First-principles data

At the HSE level, Si substituting for C close to the interface between SiO₂ and 4H-SiC(11̄00) (0.7 Å into the 4H-SiC from interface 1, at a site bonded to 4 Si) (remark: one site in one model; one charge is only metastable; includes a wider rearrangement of the stack; this method missed its lab check; includes rebonding) shows a vertical level above valence band of 4H-SiC (charge +3 to +2) of 0.66 eV, a relaxation energy after the vertical transition (charge +3 to +2) of 0.92 eV and a mass-weighted displacement ΔQ between the charge states (+3/+2) of 2.8 amu^½ Å.